Calculated properties

Within GGA-PBEsol, IrPtSn4 (P4/mmm) is found to have a lowest optical-branch frequency at the BZ center (negative for an imaginary mode) of 85.43 cm^-1, a 300 K lattice-scattering resistivity in the basal plane of 9.644 μΩ cm, a 300 K lattice-scattering resistivity along c of 11.47 μΩ cm, an electron-phonon coupling constant λ of 0.232 and an electron MFP at 300 K of 19.82 nm.

Ti3Ge5As (C2) was studied in r²SCAN, where its enthalpy of formation equals -0.43 eV/atom.

Within SevenNet-l3i5 (machine-learned potential), NbRu₃Si₄ (R3) is found to have a G_VRH of 59.01 GPa, a Young's modulus (Voigt–Reuss–Hill average) of 157.1 GPa, an elastic tensor component C11 of 231.9 GPa, an elastic tensor component C12 of 114.4 GPa, an elastic tensor component C13 of 105.6 GPa and an elastic tensor component C33 of 283.1 GPa.

MgTaRuIr (F-43m) was studied in DFT-LDA, where its v_L (polycrystal) equals 5.446 km s⁻¹, its polycrystalline transverse sound velocity equals 3.003 km s⁻¹ and its Debye temperature from elastic wave velocities equals 406.4 K.

Within GGA-PBEsol, ErMnCo4 (F-43m) is found to have a volume per atom of 13.1 Å^3/atom.

Within r²SCAN, BaPdInGa (R3m) is found to have a calculated energy gap of 0.00 eV.

SnSi₄Ge₂C₃ (Cm) was studied in PET-MAD-S 1.6 (machine-learned potential), where its compression modulus equals 130 GPa.

Within HISS, NiCo₅ (P2/m) (remark: doubtful: the cell isn't fully relaxed) is found to have a mean density of states in a window of roughly ±0.2 eV centred on E_F of 0.103 states/eV per atom, a spin polarisation near the Fermi level of 86.89 % and a largest local spin magnetic moment μ_spin of 2.378 μ_B.